BBa₃Br₃O₃ (space group P1̄, triclinic) was studied in r²SCAN+rVV10, where its formation energy per atom equals -2.87 eV atom⁻¹. PdRuMoO6 (space group P1) was studied in DFT (r2SCAN), where its formation energy per atom equals -1.39 eV atom⁻¹. Within DFT (r2SCAN), Li3MgNiZn3P4 (space group P-43m) is found to have a formation energy per atom of -0.55 eV atom⁻¹. Within r²SCAN+rVV10, GaSe₂Zn (space group I4̄2m, tetragonal) is found to have a formation energy per atom of -0.51 eV atom⁻¹. LaN₅W₄ (space group P4/mmm, tetragonal) was studied in DFT (r2SCAN), where its formation energy per atom equals -0.85 eV atom⁻¹. AlAs₄Mn₃Mo (space group Cm, monoclinic) was studied in r²SCAN+rVV10, where its formation energy per atom equals -0.31 eV atom⁻¹. Within DFT (r2SCAN), PrH₃ (praseodymium trihydride) (space group Fm3̄m, cubic) is found to have a formation energy per atom of -0.60 eV atom⁻¹. Within DFT (r2SCAN), BeO (beryllia) (space group Pbca, orthorhombic) is found to have a formation energy per atom of -2.96 eV atom⁻¹. Experimentally, BeO (hexagonal, P63mc) has a formation enthalpy of -3.166 eV/atom (293 K). Within DFT (r2SCAN), Ba₂C₂Os (space group P4₁22, tetragonal) is found to have a formation energy per atom of -0.03 eV atom⁻¹. Within r²SCAN+rVV10, ScZr3N5 (space group C2/m) is found to have a formation energy per atom of -1.94 eV atom⁻¹. Within DFT (r2SCAN), CSn₂ (space group P3̄m1, trigonal) is found to have a formation energy per atom of 0.05 eV atom⁻¹. Within hybrid DFT (HSE06), Zr9VO20 (space group P1) is found to have a formation energy per atom of -3.45 eV atom⁻¹. Within DFT (r2SCAN), LaCe2H6 (space group Immm) is found to have a formation energy per atom of -0.69 eV atom⁻¹. Within r²SCAN+U+rVV10, NiCoSnO5 (space group P21/c) is found to have a formation energy per atom of -1.37 eV atom⁻¹. Mn₂S₄Zr (space group P4₁22, tetragonal) was studied in r²SCAN+rVV10, where its formation energy per atom equals -1.39 eV atom⁻¹. La₂O₆ZnZr (space group P2₁/c, monoclinic) was studied in r²SCAN+rVV10, where its formation energy per atom equals -3.37 eV atom⁻¹.